formula & space group & system & experimental value & method & remark & result \\
\hline
monoclinic Sb2Zn3 & C2/m & biaxial ε∥ = +1.2%, (010) plane & - & GGA-PBEsol & doubtful: the average over energy may be far from the value at the Fermi level itself, and can even change the other way & density of states N(E) averaged over approximately EF ± 0.2 eV 0.041 states/eV per atom \\
cubic EuPd5 & F-43m & - & - & WC & - & density of states N(E) averaged over approximately EF ± 0.2 eV 2.453 states/eV per atom; spin polarization P close to the Fermi level 70.27 %; maximum site-projected spin moment 6.494 Bohr magnetons \\
tetragonal AgCaPb2 & P4/nmm & - & - & HSE12 & doubtful & density of states N(E) averaged over approximately EF ± 0.2 eV 0.405 states/eV per atom \\
Ti6CoS2 & P-62m & - & - & vdW-DF & - & density of states N(E) averaged over approximately EF ± 0.2 eV 0.690 states/eV per atom \\
tetragonal As4CaLaNi4 & P4/mmm & - & - & WC & - & density of states N(E) averaged over approximately EF ± 0.2 eV 0.539 states/eV per atom \\
hexagonal Ge2Zr & P6222 & - & - & LDA & - & density of states N(E) averaged over approximately EF ± 0.2 eV 0.435 states/eV per atom \\
Ru2Al3 & I4/mmm & at 2.5 GPa & - & r²SCAN+SOC & - & density of states N(E) averaged over approximately EF ± 0.2 eV 0.233 states/eV per atom \\
B2 CoGa & - & +1.2% strain applied along the [001] axis & - & GGA-PBEsol & - & density of states N(E) averaged over approximately EF ± 0.2 eV 0.664 states/eV per atom; average Fermi velocity 2.735 10⁵ m/s; elastic strain energy 0.274 meV/atom; longitudinal stress in uniaxial tension (+) or compression (−) 0.625 GPa \\
monoclinic BGa2Mn2Y2 & C2/m & biaxial ε∥ = +0.5%, (100) plane & - & r²SCAN & - & density of states N(E) averaged over approximately EF ± 0.2 eV 0.586 states/eV per atom; elastic strain energy 0.535 meV/atom; avg. in-plane stress (+ = tension) 1.009 GPa \\
IrNi5 & P-62m & - & - & AM05+SOC & - & density of states N(E) averaged over approximately EF ± 0.2 eV 1.625 states/eV per atom; maximum site-projected spin moment 0.676 Bohr magnetons; maximum absolute m_orb over all atomic sites 0.062 Bohr magnetons \\
TiAgPtAl & I-4m2 & - & - & rev-vdW-DF2 & - & density of states N(E) averaged over approximately EF ± 0.2 eV 0.452 states/eV per atom; average Fermi velocity 2.797 10⁵ m/s \\
tetragonal FeSn2 & I4/mcm & - & ordered moment 1.6 μB (tetragonal, for Fe, neutron diffraction) & r²SCAN+rVV10 & - & density of states N(E) averaged over approximately EF ± 0.2 eV 0.436 states/eV per atom; spin polarization P close to the Fermi level 1.77 %; maximum site-projected spin moment 2.335 Bohr magnetons \\